DFT results

## FeB2 (iron diboride) (Pnma)
derived from AMSET without the carriers' screening of phonons (r²SCAN's bands fitted to HSE06's, with spin-orbit coupling), and from the phonons' Boltzmann equation (r²SCAN) results
figure of merit zT at 900 K and optimal hole doping, with κ_l scaled from its 300 K value: 0.441